formula; symmetry; system; functional; remark; energy of substitution [eV]
Ba2IrO4; I4/mmm; P substituting for Ir, 1 in 5; DFT (LDA); doubtful: it includes the strain energy of another functional's geometry; -3.03